Simulation summary

PBEsol ΔSCF on r2SCAN+rVV10 geometries gives an O atom (in C2H7O3Si; bonded to C and Si; accepting an H bond from O) of the adsorbed product of the step O-Si(OMe)3* + H2O → O-Si(OH)(OMe)2* + MeOH (earlier: Si(OMe)4 binds at O-H and loses OMe as MeOH) on a-SiO₂ (4.1 OH/nm²) (coverage 0.69 per nm²) (remark: not checked against measurements; one small patch, and a learned potential made the glass; the surface is metastable, as it has a lower form; the product may have lower forms) a core-level O 1s binding-energy shift (relative to O bonded to C and Si in gaseous Si(OMe)4) of 0.32 eV.